Q: What does PBEsol give for rhombohedral LiNbN<sub>2</sub> (lithium niobium nitride) in R-3m?
A: The calculated band gap is 1.02 eV.